Mn2CrO4 (C2/c, No. 15) / r2SCAN+U / shear modulus: 57.1 GPa / Young's modulus: 154 GPa / Poisson ratio: 0.35 / density: 4.88 g/cm³ / hydrostatic bulk modulus: 171 GPa / universal anisotropy index: 0.64